First-principles data

Crystal & Symmetry & System & Method & Remark & ¹⁷O HFC principal value Aii (lowest in magnitude) [MHz] & ¹⁷O HFC principal value Aii (second largest in magnitude) [MHz] & Principal component of A(¹⁷O) with the largest absolute value [MHz] & Core-polarization contribution to the ¹⁷O isotropic hyperfine coupling constant [MHz] \\
\hline
MgO & Fm-3m & Sc on Mg's site next to a vacancy of Mg, charge 0, spin 1/2, about Cs symmetry, nucleus: O with 6 Mg at 2.08 to 2.14 Å, 2.94 Å from the atom with the most spin, mean of 2 alike & HSE & HSE06, which gave the structure, may spread the hole too far & 2.80 & 2.83 & -12.0 & 3.95 \\
cubic diamond (C) & - & O–O complex (O_C–O_C), charge +1, spin 1/2, about Cs symmetry, nucleus: O with 2 C at 1.40 Å, part of the defect, 2.03 Å from the atom with the most spin & HSE & - & -199 & -200 & -244 & 8.69 \\
α-Al₂O₃ & - & Ta interstitial, charge +1, spin 1, about S6 symmetry, nucleus: O with 4 Al at 1.84 to 1.98 Å, 4.29 Å from the atom with the most spin, mean of 6 alike & HSE & - & -0.53 & -0.60 & -1.22 & 0.08 \\
zircon-type HfSiO₄ & - & Bi dopant on a Hf site, charge 0, spin 1/2, about D2d symmetry, nucleus: O with 1 Si at 1.63 Å, 1 Hf at 2.20 Å and 1 Bi at 2.21 Å, 2.21 Å from the atom with the most spin, mean of 4 alike & HSE & - & -47.6 & -47.7 & -97.7 & 13.2 \\
monoclinic ZrO2 & P21/c & vanadium (V, which isn't a vacancy) on Zr's site, charge 0, spin 1/2, about C1 symmetry, nucleus: O with 3 Zr at 2.07 to 2.17 Å, 2.69 Å from the atom with the most spin & HSE & - & -3.59 & -3.75 & -7.67 & 0.59 \\
ordered Hf₀.₅Zr₀.₅O₂ & No. 7 & vacancy–Y complex (V_O–Y_Zr), polar orthorhombic phase, Hf and Zr in alternate (001) planes, charge +2, spin 1/2, on the O site with 1 Hf and 2 Zr at a mean 2.11 Å, about C1 symmetry, nucleus: O with 2 Hf at 2.11 to 2.14 Å, 1 O at 2.30 Å and 1 Y at 2.35 Å, with the most spin & HSE & - & 31.6 & 33.0 & -237 & 76.9 \\
monoclinic HfO₂ & No. 14 & vanadium dopant on a Hf site, charge 0, spin 1/2, about C1 symmetry, nucleus: O with 1 V at 1.84 Å and 2 Hf at 2.14 to 2.18 Å, 1.84 Å from the atom with the most spin & HSE & - & -4.95 & 9.32 & 18.1 & -3.34 \\
β-Ga2O3 & C2/m & Be on Ga's site, charge 0, spin 1/2, on the Ga site with 4 O at a mean 1.84 Å, about Cs symmetry, nucleus: O with 1 Be at 1.60 Å and 2 Ga at 1.83 to 1.94 Å, 2.69 Å from the atom with the most spin, mean of 2 alike & HSE & - & 0.96 & 1.10 & -10.9 & 3.09 \\
hexagonal La₂O₃ & - & Mn dopant on a La site, charge 0, spin 2, about C1 symmetry, nucleus: O with 1 Mn at 1.93 Å and 3 La at 2.40 to 2.43 Å, 1.93 Å from the atom with the most spin & HSE & - & -1.14 & -3.46 & 3.76 & 0.27 \\
α-quartz SiO₂ & - & Zr–S complex (Zr_Si–S_O), charge +1, spin 1/2, about C1 symmetry, nucleus: O with 1 Si at 1.61 Å and 1 Zr at 1.94 Å, 2.82 Å from the atom with the most spin & HSE & - & -9.32 & -9.55 & -25.3 & 4.08 \\
tetragonal SrTiO3 & I4/mcm & Rh on Ti's site, charge +1, spin 1, about C1 symmetry, nucleus: O with 1 Rh at 1.95 Å, 1 Ti at 2.02 Å and 3 Sr at 2.69 to 2.77 Å, 1.95 Å from the atom with the most spin, mean of 2 alike & HSE & some of the distortion may be the host's own & 2.45 & 4.44 & -12.4 & 2.95 \\
alpha-quartz GeO₂ & No. 152 & Hf–Al complex (Hf_Ge–Al_Ge), charge 0, spin 1/2, about C1 symmetry, nucleus: O with 1 Al at 1.81 Å and 1 Hf at 2.03 Å, with the most spin & HSE & HSE06, which gave the structure, may spread the hole too far & 62.1 & 63.3 & -253 & 88.9 \\
cubic Y2O3 & Ia-3 & Al on Y's site next to interstitial H, charge 0, spin 1/2, on the Y site with 6 O at a mean 2.28 Å, about C1 symmetry, nucleus: O with 4 Y at 2.25 to 2.29 Å, 2.59 Å from the atom with the most spin & HSE & this charge is never the stable one & -5.32 & -5.36 & -24.6 & 5.24 \\